| Compound | Symmetry | System | Theory | Remark | Result |
|---|---|---|---|---|---|
| Cd2Mg2S3Te | Pmmm | at 8 GPa | r2SCAN+D4 | - | density of states N(E) averaged over approximately EF ± 0.2 eV 0.052 states/eV per atom |
| orthorhombic W2RhCo5 | Amm2, no. 38 | under biaxial strain of +3% in the (100) plane, other dimensions fixed | DFT (PBEsol) | - | density of states N(E) averaged over approximately EF ± 0.2 eV 0.668 states/eV per atom; spin polarization near the Fermi level -25.27 %; max. atomic spin moment ms 0.503 μB; average of the two in-plane principal stresses (tension taken as positive) 18.12 GPa |
| cubic NbNiSi | F-43m, no. 216 | - | DFT (PBEsol) | - | density of states N(E) averaged over approximately EF ± 0.2 eV 0.935 states/eV per atom; mean magnitude of the group velocity on the Fermi surface 3.120 10⁵ m/s |
| trigonal TaReSe3Te | P3m1, no. 156 | under 1.5 GPa | SCAN | - | density of states N(E) averaged over approximately EF ± 0.2 eV 0.532 states/eV per atom; spin polarization near the Fermi level -2.18 % |
| PdAuSn8 | C222 | -1.5% biaxial strain in the (001) plane | DFT (PBEsol) | doubtful | density of states N(E) averaged over approximately EF ± 0.2 eV 0.436 states/eV per atom; elastic strain energy 3.860 meV/atom |
| GaBAsSb | Pmm2 | - | DFT (PBEsol) | - | density of states N(E) averaged over approximately EF ± 0.2 eV 0.059 states/eV per atom |
| tetragonal Nb2CN | P4/nmm, no. 129 | -1.6% uniaxial strain parallel to [001] | DFT (PBE) | - | density of states N(E) averaged over approximately EF ± 0.2 eV 0.422 states/eV per atom; σ_uniaxial (tensile > 0) -10.47 GPa |
| orthorhombic ordered In0.75Ga0.25 | Cmmm, no. 65 | -1.5% isotropic strain within the (100) plane | DFT (PBE) | - | density of states N(E) averaged over approximately EF ± 0.2 eV 0.398 states/eV per atom |
| PbIrPAs | P3m1 | +1% biaxial strain in the (0001) plane | LAK | - | density of states N(E) averaged over approximately EF ± 0.2 eV 0.384 states/eV per atom; mean magnitude of the group velocity on the Fermi surface 6.716 10⁵ m/s |
| hexagonal MnNiGe | P6_3/mmc, no. 194 | +3% uniaxial strain parallel to [1-100] | DFT (PBE) | - | density of states N(E) averaged over approximately EF ± 0.2 eV 0.719 states/eV per atom; spin polarization near the Fermi level -21.75 %; max. atomic spin moment ms 2.951 μB; elastic strain energy 5.935 meV/atom; σ_uniaxial (tensile > 0) 4.989 GPa |
| monoclinic ordered SrGa1.5Al2.5 | P2, no. 3 | - | DFT (LDA) | - | density of states N(E) averaged over approximately EF ± 0.2 eV 0.237 states/eV per atom |
| Pt2Ru2GeSi3 | Pm | on the lattice of Pt2Ni2GeSi3 | DFT (PBEsol) | - | density of states N(E) averaged over approximately EF ± 0.2 eV 0.580 states/eV per atom |
| sudovikovite (platinum diselenide) | - | - | vdW-DF-C09 | - | density of states N(E) averaged over approximately EF ± 0.2 eV 0.270 states/eV per atom; mean magnitude of the group velocity on the Fermi surface 4.372 10⁵ m/s; shear modulus (VRH average) 33.19 GPa; Hill Young's modulus EH 84.82 GPa; elastic constant C11 174.1 GPa; elastic constant C12 63.79 GPa |
| monoclinic ordered Hf0.25Ti0.75Si | Pm, no. 6 | +1% uniaxial strain parallel to [010] | revPBE | - | density of states N(E) averaged over approximately EF ± 0.2 eV 0.306 states/eV per atom; elastic strain energy 0.866 meV/atom; σ_uniaxial (tensile > 0) 1.857 GPa |
| hexagonal TaTe2 (tantalum ditelluride) | P6_3/mmc, no. 194 | - | r2SCAN+rVV10 | - | density of states N(E) averaged over approximately EF ± 0.2 eV 0.884 states/eV per atom |
| RuCu2Al6 | I4/mmm | +3% biaxial strain in the (001) plane | DFT (r2SCAN) | - | density of states N(E) averaged over approximately EF ± 0.2 eV 0.419 states/eV per atom |